Simulation summary

formula; space group; case; theory; result
ScRh3Co3P4; Pm; -1.2% uniaxial strain along [010]; GGA-PBEsol; "d_max from Co to its first coordination shell 2.802 angstrom; average transverse strain 0.386 %"
Fe3Co2Ni; Cmmm; biaxial ε∥ = +0.75%, (010) plane; GGA-PBE; "d_max from Co to its first coordination shell 3.027 angstrom; (010) out-of-plane strain -0.686 %"
Co4NiSi10; Immm; biaxial ε∥ = +0.8%, (001) plane; r2SCAN meta-GGA; "d_max from Co to its first coordination shell 2.318 angstrom; (001) out-of-plane strain -0.718 %"
FeCo3; Cmmm; -1.2% biaxial strain in the (001) plane; GGA-PBEsol; "d_max from Co to its first coordination shell 2.500 angstrom; (001) out-of-plane strain 0.921 %"
FeCo2Pt; Cm; +0.75% [001] uniaxial strain; GGA-PBE; "d_max from Co to its first coordination shell 2.760 angstrom; average transverse strain -0.191 %"
CoWP; Pnma; -; GGA-PBEsol; d_max from Co to its first coordination shell 2.305 angstrom
MnFe5Co; Cm; +1.5% biaxial strain in the (100) plane; GGA-PBE; "d_max from Co to its first coordination shell 2.492 angstrom; (100) out-of-plane strain -0.923 %"
Co2Ag3Cu; P2/m; external pressure of 1.5 GPa; GGA-PBEsol; "d_max from Co to its first coordination shell 2.810 angstrom; volumetric change -1.046 %"
NbRuCo; Imma; biaxial ε∥ = +2%, (100) plane; GGA-PBEsol; "d_max from Co to its first coordination shell 2.468 angstrom; (100) out-of-plane strain -1.733 %"
copper cobalt tin sulfide; Fmm2; +3% [010] uniaxial strain; GGA-PBEsol; "d_max from Co to its first coordination shell 2.214 angstrom; average transverse strain -1.042 %"
VCo2NiSi2; P21/m; -1% uniaxial strain along [001]; GGA-PBEsol; "d_max from Co to its first coordination shell 2.744 angstrom; average transverse strain 0.391 %"
KCoO2; Cmme; -2% biaxial strain in the (110) plane; GGA-PBEsol; "d_max from Co to its first coordination shell 1.732 angstrom; (110) out-of-plane strain 0.994 %"
Fe3Co2Pd5; C2/m; biaxial ε∥ = +0.8%, (100) plane; GGA-PBE; "d_max from Co to its first coordination shell 2.717 angstrom; (100) out-of-plane strain -0.610 %"
MnCoPt2; Pmmm; -; GGA-PBEsol; d_max from Co to its first coordination shell 2.700 angstrom
CoRu3Si4; Pm; -0.75% [100] uniaxial strain; GGA-PBE; "d_max from Co to its first coordination shell 2.428 angstrom; average transverse strain 0.260 %"